amorphous Al2O3 with 7.2 OH per nm², carrying the product of Ru(chd)(CO)3 → Ru(chd)(CO)2* + CO, reaction Ru(chd)(CO)2* + H2 → Ru(chd)(CO)(H2)* + CO, 1.11 nm² cell
functional: r²SCAN+rVV10
remark: not checked against measurements; one patch of a glass that a learned potential made; the slab has a lower form
adsorbed-product state energy with respect to the isolated reactants: 1.17 eV
overall reaction energy, separated reactants to separated products: 1.42 eV
product desorption energy: 0.25 eV

pristine (100) surface of TiN, bis(ethylcyclopentadienyl)ruthenium adsorbed on a full inhibitor layer of acetone (bound by acetone → C3H5O* + ½ H2; 3.4 per nm²), less one molecule per cell,, 1.78 nm² periodic slab model
functional: transition-state theory on rev-vdW-DF2//r²SCAN+rVV10
remark: not checked against measurements; with estimated vibrations
Arrhenius desorption activation energy of the intact molecule at 250 °C: 0.88 eV
base-10 logarithm of the rate constant for desorption of the intact molecule in s⁻¹ at 150 °C: 7.8
base-10 logarithm of the rate constant for desorption of the intact molecule in s⁻¹ at 250 °C: 9.8
base-10 logarithm of the rate constant for desorption of the intact molecule in s⁻¹ at 350 °C: 11.1